First-principles data

| formula | symmetry | functional | remark | Ta2CrMn3–Ta2CrCo3 mixing energy (R-3m endmembers as reference) [meV per atom] |
|---|---|---|---|---|
| Ta2CrMn2Co | C2/m | WC | doubtful: it includes the strain energy of another functional's geometry | -6.003 |